rucklidgeite (PbBi2Te4) (R-3m), sheet, 1 layer
functional: DFT (LDA)
energy of cleavage: 0.28 J/m2

monoclinic KO3Cl (P21/m), (010) surface, 11.2 Å film
functional: DFT (r2SCAN)
surface energy: 0.24 J/m2

Al2PAs (R3m), (11-20) surface, 7.9 Å film
functional: PBE+D3(BJ)
electron affinity (EA): 4.36 eV

alpha-hafnium nitride bromide, nanosheet, 1 monolayer
functional: PBE+D3(BJ)
valence band maximum below the vacuum level: 6.11 eV

BiSbSe<sub>2</sub>Te, nanosheet
functional: HSE03
remark: doubtful
electron affinity (EA): 4.63 eV

tetragonal ordered Rb<sub>0.5</sub>Na<sub>0.5</sub>F (110) surface (P4/mmm, tetragonal), 7.9 Å thick film
functional: DFT (r2SCAN)
mean NN distance: 2.437 Å
slab thickness between the outermost nuclei: 5.672 Å
shortest interatomic distance: 2.218 Å

monoclinic aluminum orthotantalate (AlTaO<sub>4</sub>) (P2/c, monoclinic), (001) facet, 9.8 Å thick film
functional: DFT (PBEsol)
valence band maximum below the vacuum level: 6.83 eV

tetragonal WGeSi (I4mm, tetragonal), substitutional antimony impurity at the germanium site (Sb<sub>Ge</sub>), sublattice concentration 1/9
functional: DFT (PBEsol)
energy of substitution: 1.53 eV

trigonal Al<sub>4</sub>Ga<sub>2</sub>PAs<sub>5</sub> (P3m1, trigonal)
functional: DFT (PBEsol)
unit-cell edge length a: 3.977 Å
c: 19.63 Å

monoclinic Li<sub>2</sub>Au<sub>5</sub> intermetallic (C2/m, monoclinic), (100) facet, 9.4 Å thick film
functional: DFT (PBEsol)
mean NN distance: 2.720 Å
slab thickness between the outermost nuclei: 8.257 Å
shortest interatomic distance: 2.676 Å

tetragonal VTaO<sub>4</sub> (vanadium tantalum oxide) (I-4m2, tetragonal), (100) facet, 3.9 Å thick film
functional: DFT (PBEsol)
work function Φ: 4.59 eV

hexagonal Nb<sub>2</sub>VN<sub>3</sub> (niobium vanadium nitride) (P-6m2, hexagonal), neutral vacancy on the nitrogen sublattice (v<sub>N</sub>) (next to 3 Nb and 3 V), 24 atoms per supercell, pure elements as reference
functional: PET-OMat-S (machine-learned potential)
E<sub>f</sub>: 3.39 eV